Computed values

compound  system  method  remark  result
TiF<sub>2</sub>(ads) → TiF(ads) + F(ads) on Al<sub>3</sub>Ti(110) (Al termination, C precoverage 10.7 nm⁻²)  surface cell area 1.4 nm²  RPBE//rev-vdW-DF2  the surface itself rearranges; the layer rearranges into a lower form than its reference; an adsorbed state may be short-lived; the layer has a lower arrangement that the search missed; the saddle has no imaginary mode on a rigid slab; counts from the reactant's rearranged layer; the top may be too high, as its layer is in a higher form than the reactant's; may include a further rebuilding of the surface; the saddle is mainly another motion than the bond's breaking  energy barrier for the surface reaction from the adsorbed initial state 0.37 eV
loss of one H atom from adsorbed HCHO to the Mo(110) surface, leaving HCO* and H*, at a CO precoverage of 12.5 per nm²  surface cell area 1.12 nm²  optB88-vdW//rev-vdW-DF2  the same calculation in rev-vdW-DF2 missed its lab check on clean surfaces' barriers; the barrier may be too high, as the path starts above the reactants' lowest state  energy barrier for the surface reaction from the adsorbed initial state 0.67 eV; E<sub>a</sub>,rev (from separately adsorbed products) 0.77 eV; transition-state energy relative to that on the clean surface, both referenced to the gas phase 1.76 eV
reaction ZrCp2Cl* → ZrCp2* + Cl* on Al-terminated D023-ZrAl3(110)  -  RPBE//rev-vdW-DF2  the barrier may be far too high, as the path may not begin at the reactant's lowest pose  energy barrier for the surface reaction from the adsorbed initial state 1.09 eV
Ir(cyclo[C(CH<sub>2</sub>)CHCHCHCH])* ⟶ Ir* + cyclo[C(CH<sub>2</sub>)CHCHCHCH]* over iridium(211) with a preadsorbed O density of 3.7 nm⁻²  surface cell area 1.09 nm²  optB88-vdW//rev-vdW-DF2  the same calculation in rev-vdW-DF2 missed its lab check on clean surfaces' barriers; the barrier may be far too high, as the path may not begin at the reactant's lowest pose; the layer rearranges into a higher form than its reference, and a lower one may exist; DFT didn't follow the whole path  energy barrier for the surface reaction from the adsorbed initial state 1.82 eV; E<sub>a</sub>,rev (from separately adsorbed products) 1.33 eV